hybrid DFT (HSE06) gives the P–vacancy complex (P_Si–Va_O) in zircon-type hafnium silicate (charge 0, spin 1/2, about Cs symmetry, nucleus: Si with 4 O at 1.63 Å, 7.21 Å from the atom with the most spin) (remark: this charge is never the stable one) a net spin on the atom (in its Voronoi cell) of 0.003 electrons, a net s spin on the atom (in its PAW sphere) of 0.001 electrons and a net p spin on the atom (in its PAW sphere) of 0.001 electrons. hybrid DFT (HSE06) predicts that the Lu–Nb complex (Lu_Hf–Nb_Hf) in m-hafnia (charge -1, spin 1/2, about C1 symmetry, nucleus: Nb with 7 O at 2.00 to 2.27 Å, part of the defect and with the most spin) has a net spin on the atom (in its Voronoi cell) of 0.768 electrons, a net s spin on the atom (in its PAW sphere) of 0.005 electrons, a net p spin on the atom (in its PAW sphere) of 0.007 electrons and a net d spin on the atom (in its PAW sphere) of 0.751 electrons.